Calculated properties

Within PBEsol ΔSCF on r2SCAN+rVV10 geometries, an Al atom (in C4H10AlO; bonded to O and C, and to 2 N and 2 Ti of the surface) of the adsorbed product of the step AlMe2(OiPr) → AlMe(OiPr)* + Me* on clean TiN(100) surface (θ = 0.86 nm⁻²) (remark: its lab check passed, but had no case like this; the program warned about the relaxation's electronic state; its calibration, in a metal, may not carry over; the product may have lower forms) is found to have a core-level Al 2p3/2 binding energy (from the Fermi level, calibrated to one measured line) of 73.94 eV. Within PBEsol ΔSCF on r2SCAN+rVV10 geometries, an Al atom (in C2H6Al; bonded to 2 C, and to 2 O of the surface) of the adsorbed product of the step O-H* + AlMe3 → O-AlMe2* + CH4 on hydroxylated wurtzite-phase ZnO(10-10) carrying 3.0 terminal and 3.0 bridging OH with 3.0 co-adsorbed H2O per nm² (θ = 0.75 nm⁻²) (remark: its lab check passed, but had no case like this; its calibration, in a metal, may not carry over; the product may have lower forms) is found to have a core-level Al 2p3/2 binding energy (from the vacuum level of the adsorbate-free surface, calibrated to one measured line) of 77.45 eV. A surface Al atom (bonded to 6 Al, and to N of the adsorbate; 0.6 Å above the adsorbate-free surface's top heavy atom; one of 2 alike) beside intact adsorbed Sn(NMe2)4 on clean Al(111) (θ = 0.91 nm⁻²) was studied in r2SCAN ΔSCF on r2SCAN+rVV10 geometries (remark: its lab check passed, but had no case like this; partly dissociated, with a bond stretched by over 18%; at best metastable, as a reacted form is lower), where its core-level Al 2p3/2 binding energy (from the Fermi level, calibrated to one measured line) equals 72.79 eV, its core-level Al 2p3/2 binding-energy shift (relative to the substrate's own line) equals 0.14 eV, its initial-state part of the Al 2p3/2 shift (relative to the substrate's own line) equals 0.08 eV and its final-state (screening) part of the Al 2p3/2 shift (relative to the substrate's own line) equals 0.06 eV. Within PBEsol ΔSCF on r2SCAN+rVV10 geometries, an Al atom (in C2H6AlO; bonded to O and C, and to 2 O of the surface) of the adsorbed product of the step O-AlEt2* + H2O → O-AlEt(OH)* + C2H6 (earlier: AlEt3 monomer binds at O-H and loses Et as C2H6) on a-Ta2O5 (4.7 OH/nm²) (θ = 0.79 nm⁻²) (remark: its lab check passed, but had no case like this; one small patch, and a learned potential made the glass; the surface is metastable, as it has a lower form; its calibration, in a metal, may not carry over; the product may have lower forms) is found to have a core-level Al 2p3/2 binding energy (from the vacuum level of the adsorbate-free surface, calibrated to one measured line) of 77.27 eV. Within r2SCAN ΔSCF on r2SCAN+rVV10 geometries, a surface Al atom (bonded to 3 N, and to Ru of the adsorbate; 0.3 Å above the adsorbate-free surface's top heavy atom) beside intact adsorbed Ru(EtCp)2 on bare AlN(10-10) (coverage 0.59 per nm²) (remark: its lab check passed, but had no case like this; partly dissociated, with a bond stretched by over 18%; its calibration, in a metal, may not carry over) is found to have a core-level Al 2p3/2 binding energy (from the vacuum level of the adsorbate-free surface, calibrated to one measured line) of 77.71 eV. An Al atom (in C2H5Al; bonded to C, and to 3 Pd of the surface) of reacted AlEt3 (split into C2H5Al (on Pd) and 2 × C2H5 (on Pd)) on clean Pd(111) (θ = 0.95 nm⁻²) was studied in RPBE ΔSCF on r2SCAN+rVV10 geometries (remark: its lab check passed, but had no case like this; its calibration, in a metal, may not carry over; other products may be lower), where its core-level Al 2p3/2 binding energy (from the Fermi level, calibrated to one measured line) equals 72.31 eV. Within HSE06 ΔSCF on r2SCAN+rVV10 geometries, a surface Al atom (bonded to 4 O, and to N of the adsorbate; 1.7 Å below the adsorbate-free surface's top heavy atom) beside intact adsorbed Zr(NEtMe)4 on a-Al2O3 (7.2 OH/nm²) (θ = 0.45 nm⁻²) (remark: its lab check passed, but had no case like this; one small patch, and a learned potential made the glass; the surface is metastable, as it has a lower form; its calibration, in a metal, may not carry over; at best metastable, as a reacted form is lower; a bond of the surface opens) is found to have a core-level Al 2p3/2 binding energy (from the vacuum level of the adsorbate-free surface, calibrated to one measured line) of 79.53 eV. An Al atom (in C2H6Al; bonded to 2 C, and to 2 S of the surface) of the adsorbed product of the step S-H* + AlMe3 → S-AlMe2* + CH4 on zinc-blende ZnS(110) at 1 ML H2S (one per top Zn), a third of it split into SH and H (θ = 0.82 nm⁻²) was studied in r2SCAN ΔSCF on r2SCAN+rVV10 geometries (remark: its lab check passed, but had no case like this; the surface is metastable, as it has a lower form; its calibration, in a metal, may not carry over; the product may have lower forms), where its core-level Al 2p3/2 binding energy (from the vacuum level of the adsorbate-free surface, calibrated to one measured line) equals 77.91 eV. An Al atom (in C2H6AlO; bonded to O and C, and to 2 O of the surface) of the adsorbed product of the step O-AlEt2* + H2O → O-AlEt(OH)* + C2H6 (earlier: AlEt3 monomer binds at O-H and loses Et as C2H6) on hydroxylated hexagonal La2O3(0001) (10.0 OH/nm²) (θ = 0.83 nm⁻²) was studied in PBEsol ΔSCF on r2SCAN+rVV10 geometries (remark: its lab check passed, but had no case like this; one of several forms of this termination; the surface is metastable, as it has a lower form; its calibration, in a metal, may not carry over; the product may have lower forms; a little less sure, as it converged slowly), where its core-level Al 2p3/2 binding energy (from the vacuum level of the adsorbate-free surface, calibrated to one measured line) equals 76.80 eV. Within PBEsol ΔSCF on r2SCAN+rVV10 geometries, an Al atom (bonded to 3 C, and to O of the surface) of intact adsorbed AlMe3 on amorphous HfO2 surface at a coverage of 6.7 F atoms per nm² (θ = 0.84 nm⁻²) (remark: its lab check passed, but had no case like this; one small patch, and a learned potential made the glass; the surface is metastable, as it has a lower form; its calibration, in a metal, may not carry over) is found to have a core-level Al 2p3/2 binding energy (from the vacuum level of the adsorbate-free surface, calibrated to one measured line) of 78.16 eV. Within HSE06 ΔSCF on r2SCAN+rVV10 geometries, an Al atom (bonded to 3 I, and to O of the surface) of intact adsorbed AlI3 on (101)-oriented α-cristobalite SiO2 with a single-silanol surface concentration of 4.9 × 10¹⁴ cm⁻² (θ = 0.61 nm⁻²) (remark: its lab check passed, but had no case like this; its calibration, in a metal, may not carry over) is found to have a core-level Al 2p3/2 binding energy (from the vacuum level of the adsorbate-free surface, calibrated to one measured line) of 80.87 eV.